First-principles data

- gas-phase dissociative ionization e⁻ + AsH(iPr) → AsH⁺ + iPr + 2 e⁻: PBE0-D3(BJ)//ωB97X-D3(BJ) (remark: not checked against measurements) thermochemical onset at 0 K 11.88 eV
- reaction PbF₂⁺(g) → PbF(g) + F⁺(g): ωB97M-V//ωB97X-D3(BJ) (remark: not checked against measurements) dissociation energy at 0 K 10.41 eV